First-principles data

Within RPBE, an O-vacancy defect near the SiO₂/Si(001) interface, structure 2 (1.4 Å into the amorphous SiO2 from interface 1, total charge 0, reaction: Si-Si + H2O → Si-OH + H-Si) (remark: one path at one site in one model; not checked against measurements) is found to have an ETS relative to neutral site + H₂O(g) of 1.92 eV and an EFS relative to neutral site + H₂O(g) of -0.19 eV. Within DFT-PBEsol, randomly distributed Nb_Al substitutional defects in niobium trialuminide (Al₃Nb) (I4/mmm) (D022 structure, 6.2 per 100 lattice sites, or 8% of the Al sites) is found to have a typical Nb–Nb NN distance of 2.86 Å, a typical interatomic distance from niobium to the closest aluminum atom of 2.71 Å and a typical Al–Al NN distance of 2.72 Å. Within LDA on r²SCAN+rVV10 geometries, a free-standing (-101) slab of monoclinic (P21/c) HfO₂ with 8 cation layers (with 4 H2O taken up on each face per 35 Å² cell) (remark: not checked against measurements; some molecules are loosely bound and turn easily; sensitive to the arrangement of H) is found to have an abs. face-to-face vacuum-level offset of 0.00 eV. the gas-phase dissociation Te(tBu)F⁻ → Te(tBu)⁻ + F was studied in ωB97M-V//ωB97X-D3(BJ) (remark: not checked against measurements), where its 0 K dissociation energy equals 2.85 eV. Within PBE0-D3(BJ), gaseous Ga(dmp)3 (dmp: 3-dimethylaminopropyl) is found to have a shortest Ga-C bond in the coordination sphere of the central atom of 1.996 Å, a longest Ga-C bond length, centre to ligand of 2.006 Å, a shortest Ga-N bond in the coordination sphere of the central atom of 2.384 Å, a longest Ga-N bond length, centre to ligand of 4.819 Å, an intrinsic atomic orbital charge on the central Ga of 0.70 e and a Bader charge of the central Ga atom of 1.35 e. the dissociation of adsorbed CH₃CHNCH₃ into adsorbed CH₃CNCH₃ and H on the Al/Ni-terminated NiAl(110) surface was studied in harmonic transition-state theory on r²SCAN+rVV10//rev-vdW-DF2 (remark: the same calculation in rev-vdW-DF2 missed its lab check on barriers), where its log10 of the forward rate coefficient in s⁻¹ at 200 °C equals 9.3, its log10 of the forward rate coefficient in s⁻¹ at 300 °C equals 9.6, its log10 of the forward rate coefficient in s⁻¹ at 400 °C equals 9.8, its log10 of the backward rate constant in site⁻¹ s⁻¹ at 300 °C and unit coverages equals 6.7 and its log10 of the reaction probability per incident gas molecule at 300 °C equals 0.0. a Ga dangling bond (backed by three As) near the interface of HfO2 on GaAs(110) (1.0 Å into the GaAs from interface 1, the upper (110) face of GaAs against HfO2, total charge 0, reaction: Ga• + H2 → Ga-H + H) was studied in r²SCAN+rVV10 (remark: one path at one site in one model; the H2 is bound to the site; the released atom ends up bonded, not free; the products have a lower arrangement; not checked against measurements), where its activation energy of the reverse reaction equals 0.40 eV and its total-energy change from initial to final state equals 0.32 eV. The C–vacancy complex in ruthenium metal (Ru) (P6₃/mmc) (C next to 5 Ru, including the vacancy's formation, C taken from CH4 with release of H2) was studied in RPBE on rescaled r²SCAN geometries (remark: not checked against measurements), where its E_sol (no ZPE) equals 4.69 eV and its ΔE_sol (with r2SCAN ZPE correction) equals 4.15 eV. gaseous TaCl5(SMe2) (name: pentachloro(dimethyl sulfide)tantalum) was studied in PBE0-D3(BJ)//ωB97X-D3(BJ) (remark: not checked against measurements), where its vertical ionization potential equals 9.78 eV, its electron affinity at the fixed neutral geometry equals 1.96 eV, its adiabatic electron affinity (AEA) equals 2.27 eV and its anion VDE equals 2.57 eV. In experiments on Ni2Si (Pnma), the work function is 4.9 eV. The (010) surface of Ni2Si (Pnma) (axes: 5.0 × 3.7 × 7.0 Å) was studied in rev-vdW-DF2 (remark: not checked against measurements), where its work function equals 5.14 eV. GeBrI₂⁻(g) → GeBrI(g) + I⁻(g) was studied in ωB97M-V//ωB97X-D3(BJ) (remark: not checked against measurements), where its 0 K dissociation energy equals 1.77 eV. calcium and zirconium co-doped AlN, rocksalt phase, at 25% and 25% of the cation sites, respectively (stress-free, one quasi-random Al24Ca12Zr12N48 cell) was studied in r²SCAN+rVV10 (remark: the same calculation in HSE06 missed its lab check), where its theoretical energy gap (counting any defect levels) equals 1.76 eV.